anatase TiO<sub>2</sub> co-doped with 2 La on Ti and 2 Cl on O sites per 8 formula units (lowest-energy configuration found, relaxed to zero stress, space group P-1) was studied in r²SCAN+rVV10 (remark: not checked against measurements; the anatase cell is probably only metastable; the anatase cell is partly reconstructed), where its O character of the VBM equals 0.90, its Ti character of the VBM equals 0.06, its normalized projection of the CBM onto Ti atoms equals 0.93 and its normalized projection of the CBM onto O atoms equals 0.06. Within r²SCAN+rVV10, rutile TiO<sub>2</sub> with 1 Ti replaced by Ge in a supercell of 8 formula units (epitaxial (110) film fully strained on RuO<sub>2</sub>, monoclinic Cm phase) (remark: not checked against measurements; for one orientation of the dopants) is found to have an O character of the VBM of 1, a normalized projection of the CBM onto Ti atoms of 0.90 and a normalized projection of the CBM onto O atoms of 0.07. Within r²SCAN+rVV10, (Al, Ta) co-doped rutile TiO<sub>2</sub> with 1 Al and 1 Ta on Ti sites in 8 formula units (lowest-energy config. found, (110) film strained to match SnO<sub>2</sub>, s.g. Cm) (remark: not checked against measurements; functionals give different space groups; for one orientation of the dopants) is found to have an O character of the VBM of 0.99, a normalized projection of the CBM onto Ti atoms of 0.91 and a normalized projection of the CBM onto O atoms of 0.05. Within r²SCAN+rVV10, perovskite SrTiO3 with 4 Ba for Sr in 8 formula units (one quasi-random cell, (001) film clamped to the lattice of SrVO3, space group P42mc) (remark: not checked against measurements; for one orientation of the dopants) is found to have an O character of the VBM of 0.99 and a normalized projection of the CBM onto Ti atoms of 0.96. Within r²SCAN+rVV10, rutile TiO<sub>2</sub>–SnO<sub>2</sub> with (100) superlattice ordering (layer thicknesses of 3 and 1 cation planes, stress-free P2 structure) (remark: not checked against measurements) is found to have an O character of the VBM of 0.99, a normalized projection of the CBM onto Ti atoms of 0.89 and a normalized projection of the CBM onto O atoms of 0.07. Within r²SCAN+rVV10, the rutile phase of TiO<sub>2</sub> ((100) film at +3% biaxial strain, space group Pnn2) (remark: not checked against measurements) is found to have an O character of the VBM of 0.97 and a normalized projection of the CBM onto Ti atoms of 0.96. Within r²SCAN+rVV10, rutile TiO2 with 1 Pb for Ti and 2 Ta for Ti in 8 formula units (lowest arrangement found, stress-free, space group Cm) (remark: not checked against measurements) is found to have an O character of the VBM of 0.51, a Pb character of the VBM of 0.33, a Ti character of the VBM of 0.14, a normalized projection of the CBM onto Ti atoms of 0.87, a normalized projection of the CBM onto Ta atoms of 0.08 and a normalized projection of the CBM onto O atoms of 0.05. perovskite SrTiO3 with 1 Zn for Ti and 1 O vacancy in 8 formula units (lowest arrangement found, stress-free, space group P1) was studied in r²SCAN+rVV10 (remark: not checked against measurements; its symmetry isn't settled), where its O character of the VBM equals 0.73, its Zn character of the VBM equals 0.22, its Ti character of the VBM equals 0.05 and its normalized projection of the CBM onto Ti atoms equals 0.95. rutile TiO2 ((111) film clamped to the lattice of RuO2, space group C2/m) was studied in r²SCAN+rVV10 (remark: not checked against measurements), where its O character of the VBM equals 0.99 and its normalized projection of the CBM onto Ti atoms equals 0.96. Within r²SCAN+rVV10, the 8-formula-unit anatase TiO<sub>2</sub> cell containing 4 In_Ti and 2 oxygen vacancies (V_O) (lowest-energy configuration found, relaxed to zero stress, space group C2/m) (remark: not checked against measurements; the anatase cell is partly reconstructed) is found to have an O character of the VBM of 0.91, an In character of the VBM of 0.06, a normalized projection of the CBM onto In atoms of 0.43, a normalized projection of the CBM onto Ti atoms of 0.30 and a normalized projection of the CBM onto O atoms of 0.27. anatase-phase TiO<sub>2</sub> with 2 Nd substituted for Ti and 1 O atom removed in a cell of 16 formula units (lowest-energy config. found, stress σ = 0, s.g. P1) was studied in r²SCAN+rVV10 (remark: not checked against measurements; 4f levels left out), where its O character of the VBM equals 0.94, its Ti character of the VBM equals 0.05 and its normalized projection of the CBM onto Ti atoms equals 0.96. Ruddlesden-Popper Sr5Ti4O13 ((001) film clamped to the lattice of SrRuO3, space group Ccc2) was studied in r²SCAN+rVV10 (remark: not checked against measurements; its symmetry isn't settled), where its O character of the VBM equals 0.99 and its normalized projection of the CBM onto Ti atoms equals 0.95. perovskite BaSnO3 ((001) film at +1% biaxial strain, space group P4/mmm) was studied in r²SCAN+rVV10 (remark: not checked against measurements), where its O character of the VBM equals 0.99, its normalized projection of the CBM onto Sn atoms equals 0.71 and its normalized projection of the CBM onto O atoms equals 0.29. the rutile phase of TiO<sub>2</sub> ((110) film clamped to the lattice of WO2, space group Imma) was studied in r²SCAN+rVV10 (remark: not checked against measurements), where its O character of the VBM equals 0.93, its Ti character of the VBM equals 0.07, its normalized projection of the CBM onto Ti atoms equals 0.93 and its normalized projection of the CBM onto O atoms equals 0.07. Within r²SCAN+rVV10, Ba-doped SrTiO<sub>3</sub> perovskite (1 Ba replacing Sr per 4 f.u.) (coherent (110) film in the Pm phase at 0% in-plane strain) (remark: not checked against measurements; for one orientation of the dopants) is found to have an O character of the VBM of 0.99, a normalized projection of the CBM onto Ti atoms of 0.92 and a normalized projection of the CBM onto O atoms of 0.05. Within r²SCAN+rVV10, Zr-doped SrTiO<sub>3</sub> perovskite (6 Zr replacing Ti per 8 f.u.) (one SQS supercell relaxed to zero stress, P21 symmetry) (remark: not checked against measurements) is found to have an O character of the VBM of 0.96, a normalized projection of the CBM onto Ti atoms of 0.72, a normalized projection of the CBM onto Zr atoms of 0.16 and a normalized projection of the CBM onto O atoms of 0.08. Within r²SCAN+rVV10, anatase TiO2 with 1 Sc for Ti and 1 V for Ti in 16 formula units (lowest arrangement found, stress-free, space group P1) (remark: not checked against measurements) is found to have an O character of the VBM of 0.98, a normalized projection of the CBM onto V atoms of 0.53, a normalized projection of the CBM onto Ti atoms of 0.32 and a normalized projection of the CBM onto O atoms of 0.14. the rutile phase of TiO<sub>2</sub> ((100) film strained 50% of the way to the lattice of MoO2, space group Pnnm) was studied in r²SCAN+rVV10 (remark: not checked against measurements), where its O character of the VBM equals 0.93, its Ti character of the VBM equals 0.07, its normalized projection of the CBM onto Ti atoms equals 0.94 and its normalized projection of the CBM onto O atoms equals 0.06. Within GGA-PBEsol, the 8-formula-unit anatase TiO<sub>2</sub> cell containing 2 Ba_Ti and 2 oxygen vacancies (V_O) (lowest-energy configuration found, relaxed to zero stress, space group P-1) (remark: not checked against measurements; the anatase cell is probably only metastable) is found to have an O character of the VBM of 0.93, a Ti character of the VBM of 0.05 and a normalized projection of the CBM onto Ti atoms of 0.96. Within r²SCAN+rVV10, rutile TiO2 with 2 Al for Ti and 1 O vacancy in 8 formula units (lowest arrangement found, (110) film at 0% biaxial strain, space group Cm) (remark: not checked against measurements) is found to have an O character of the VBM of 0.98, a normalized projection of the CBM onto Ti atoms of 0.89 and a normalized projection of the CBM onto O atoms of 0.09. Within r²SCAN+rVV10, Ruddlesden-Popper Sr<sub>2</sub>TiO<sub>4</sub> with Sr-site Pb substitution (x = 1/4 per formula unit) (stress-free, space group Cm) (remark: not checked against measurements) is found to have an O character of the VBM of 0.65, a Pb character of the VBM of 0.32 and a normalized projection of the CBM onto Ti atoms of 0.95. the rock-salt phase of MgO (pseudomorphic (001) layer, equibiaxial strain -2%, crystal symmetry I4/mmm) was studied in r²SCAN+rVV10 (remark: not checked against measurements), where its O character of the VBM equals 0.98, its normalized projection of the CBM onto O atoms equals 0.51 and its normalized projection of the CBM onto Mg atoms equals 0.49. Sr<sub>2</sub>TiO<sub>4</sub> in the Ruddlesden-Popper structure with potassium on strontium sites and tantalum on titanium sites (2 K and 2 Ta in 4 formula units) (lowest-energy configuration found, relaxed to zero stress, space group P4mm) was studied in r²SCAN+rVV10 (remark: not checked against measurements), where its O character of the VBM equals 0.94 and its normalized projection of the CBM onto Ta atoms equals 0.94. NdAlO<sub>3</sub> with the perovskite structure (fully relaxed, space group R-3c) was studied in r²SCAN+rVV10 (remark: not checked against measurements; functionals give different space groups; 4f levels left out), where its O character of the VBM equals 0.94, its Nd character of the VBM equals 0.06, its normalized projection of the CBM onto Nd atoms equals 0.80 and its normalized projection of the CBM onto O atoms equals 0.20. Within r²SCAN+rVV10, anatase-phase TiO<sub>2</sub> ((001) film coherently strained to SrRuO<sub>3</sub>, space group P41212) (remark: not checked against measurements) is found to have an O character of the VBM of 0.97, a normalized projection of the CBM onto Ti atoms of 0.92 and a normalized projection of the CBM onto O atoms of 0.08. Within r²SCAN+rVV10, LaAlO<sub>3</sub> with the perovskite structure (stress-free, space group Imma) (remark: not checked against measurements; its symmetry isn't settled) is found to have an O character of the VBM of 0.96, a normalized projection of the CBM onto La atoms of 0.88 and a normalized projection of the CBM onto O atoms of 0.12. a (001) superlattice of rock-salt SrO and BaO (3 and 1 cation planes in turn, stress-free, space group P4/mmm) was studied in r²SCAN+rVV10 (remark: not checked against measurements), where its O character of the VBM equals 0.84, its Ba character of the VBM equals 0.15, its normalized projection of the CBM onto Sr atoms equals 0.69 and its normalized projection of the CBM onto Ba atoms equals 0.29. (In, Ta) co-doped rutile TiO<sub>2</sub> with 2 In and 2 Ta on Ti sites in 8 formula units (lowest arrangement found, stress-free, space group Ima2) was studied in r²SCAN+rVV10 (remark: not checked against measurements), where its O character of the VBM equals 0.99, its normalized projection of the CBM onto Ti atoms equals 0.71, its normalized projection of the CBM onto In atoms equals 0.12, its normalized projection of the CBM onto Ta atoms equals 0.09 and its normalized projection of the CBM onto O atoms equals 0.08. Within r²SCAN+rVV10, rutile TiO<sub>2</sub>–GeO<sub>2</sub> with (001) superlattice ordering (2 + 1 cation planes per period, cell relaxed to zero stress, P21/c) (remark: not checked against measurements) is found to have an O character of the VBM of 0.99, a normalized projection of the CBM onto Ti atoms of 0.80, a normalized projection of the CBM onto Ge atoms of 0.12 and a normalized projection of the CBM onto O atoms of 0.08. Within r²SCAN+rVV10, an anatase TiO<sub>2</sub> supercell of 8 formula units with 1 Ti replaced by In and 1 Li added interstitially (lowest-energy configuration found, relaxed to zero stress, space group Cm) (remark: not checked against measurements) is found to have an O character of the VBM of 0.95 and a normalized projection of the CBM onto Ti atoms of 0.97. Within r²SCAN+rVV10, anatase TiO2 with 1 Zr for Ti in 8 formula units ((001) film at +2% biaxial strain, space group P2) (remark: not checked against measurements) is found to have an O character of the VBM of 0.97, a normalized projection of the CBM onto Ti atoms of 0.95 and a normalized projection of the CBM onto O atoms of 0.05. perovskite SrTiO3 with 4 Ca for Sr in 8 formula units (one quasi-random cell, (001) film at 0% biaxial strain, space group Pm) was studied in r²SCAN+rVV10 (remark: not checked against measurements; for one orientation of the dopants), where its O character of the VBM equals 0.98 and its normalized projection of the CBM onto Ti atoms equals 0.94.